Simulation summary

| Compound | Space group | Case | Theory | Outward relaxation of surface P atoms relative to the slab center [Å] |
|---|---|---|---|---|
| beta-ruthenium tetraphosphide(221̄) surface | P1̄ | terminated by 2 P over Ru₃P₈ | r²SCAN | 0.02 |